Formula  Symmetry  Case  Functional  Remark  Result
(010)-oriented lead hafnium oxide surface  No. 11  6.9 Å film  HSE06 hybrid DFT  -  E_vac − E_CBM 2.01 eV
(001)-oriented intermetallic Ti2Mo surface  No. 139  4.7 Å film  TM  -  DOS within ~0.2 eV of E_F 1.412 states/eV per atom
calcium bismuth oxide (Ca2Bi2O7)  No. 74  -  MS-B86bl  -  calculated widest band gap in the vicinity of the Fermi level 0.873 eV; calculated occupied-unoccupied gap 0.873 eV
intermetallic Pt3Cu4  No. 146  neutral B interstitial defect (B_i), 28-atom cell, Pt-rich  MACE-MPA-0 (machine-learned potential)  -  energy of formation 0.28 eV
manganese chromium gallium sulfide (Mn2Cr3GaS8)  No. 166  -  r2SCAN meta-GGA  -  unit-cell edge length a 7.152 Å; cell parameter along the c axis 17.59 Å
(110)-oriented intermetallic Mn2Ga3 surface  No. 83  8.5 Å film  DFT (PBEsol)  -  magnetic moment per atom 1.11 μB/atom
intermetallic Mg12Zn2In3Ga  No. 174  -  DFT-LDA  -  cell volume per atom 20.0 Å3/atom
francium potassium ruthenium fluoride (Fr2KRuF6)  No. 225  neutral Ru self-interstitial (Ru_i), 30-atom cell, from the pure elements  r2SCAN meta-GGA  -  energy of formation 5.90 eV
(11-20)-oriented ScYCS surface  No. 160  8.9 Å film  DFT (PBEsol)  -  γ_surf 1.82 J m-2
intermetallic MnFeNiGa  No. 216  Hg replacing Ga (Hg_Ga), 1 in 8  r2SCAN+rVV10  doubtful: the cell isn't fully relaxed  DOS within ~0.4 eV of E_F 0.626 states/eV per atom; degree of spin polarisation around E_F -33.53 %; net μ_spin per cell 49.35 Bohr magnetons; largest atomic spin magnetic moment 3.517 Bohr magnetons
intermetallic HfMn4Ga  No. 216  neutral C interstitial defect (C_i), 24-atom cell  r2SCAN meta-GGA  doubtful: the cell may not be fully relaxed  DOS within ~0.4 eV of E_F 0.923 states/eV per atom; degree of spin polarisation around E_F 11.46 %; net μ_spin per cell 20.69 Bohr magnetons; largest atomic spin magnetic moment 2.646 Bohr magnetons
TaHfS2Te2  No. 156  Br replacing Te (Br_Te) (next to 3 Ta), 25% Br  rev-vdW-DF2  -  DOS within ~0.4 eV of E_F 0.480 states/eV per atom